At the r2SCAN + harmonic transition-state theory level, a regular Si-O bond near the interface of SiO2 on Si(001) (0.7 Å into the amorphous SiO2 from interface 1, total charge 0, reaction: among the atoms of Si-O + HF, a step that breaks F-H and forms Si-F and O-H) (remark: one path at one site in one model; a more direct path may be much lower; only H's modes are counted; no tunnelling; not checked against measurements) shows a H/D KIE for the reverse step at 125 °C of 3.7 and a H/D KIE for the reverse step at 400 °C of 2.4.
At the r2SCAN + harmonic transition-state theory level, three-coordinated Ge defect (2 × Ge, 1 × O neighbors) near the interface of Ge(001) with HfO₂ (0.4 Å into the Ge from interface 2, the lower (001) face of Ge against HfO2, total charge -1, reaction: Ge-H + H in a bond of the channel → bare Ge + H2) (remark: one path at one site in one model; the bonds that change differ from those named; may include a change elsewhere in the stack; an end point may not be fully relaxed; the products have a lower arrangement; only H's modes are counted; no tunnelling; not checked against measurements) shows a H/D KIE for the reverse step at 125 °C of 3.6 and a H/D KIE for the reverse step at 400 °C of 2.6.